HfZr2N3 [P-3m1] by PET-OMAD-S (machine-learned potential) → bulk elastic modulus 251 GPa
ordered Hf$_{0.5}$Ti$_{0.5}$N [P4/mmm, tetragonal] by DFT (LDA) → bulk elastic modulus 303 GPa
CoPt3Ni2 [P4/mmm] by EAM (force field) → bulk elastic modulus 221 GPa
CaEu [P$\bar{6}$m2, hexagonal] by MACE-MPA-0 (machine-learned potential) → bulk elastic modulus 15 GPa
Co$_{3}$Ag$_{3}$Cu$_{3}$In$_{2}$Pd [P3m1, trigonal] by MACE-MPA-0 (machine-learned potential) → bulk elastic modulus 92 GPa
NaCd2Ga [F-43m] by MACE-MPA-0 (machine-learned potential) → bulk elastic modulus 29 GPa
SnGe$_{2}$N$_{4}$ [I$\bar{4}$2d, tetragonal] by DFT-r2SCAN → bulk elastic modulus 163 GPa
MnCoNi$_{2}$ [Pmmm, orthorhombic] by SevenNet-0 (machine-learned potential) (remark: not the ground state) → bulk elastic modulus 131 GPa
In3GaP2Sb2 [Fmm2] by DFT-PBEsol → bulk elastic modulus 55 GPa
CaAl$_{2}$PbSi [P3m1, trigonal] by PET-OMAD-S (machine-learned potential) → bulk elastic modulus 48 GPa
ilmenite-type LiTaO$_{3}$ [R$\bar{3}$, rhombohedral] by MACE-MPA-0 (machine-learned potential) → bulk elastic modulus 82 GPa [experimental value: LiTaO3 (trigonal, R3c): bulk modulus 126.36 GPa (298 K, adiabatic, Hill average of single-crystal elastic constants)]
ScInAl$_{2}$O$_{6}$ [Cm, monoclinic] by MACE-MPA-0+D3(BJ) (machine-learned potential) → bulk elastic modulus 157 GPa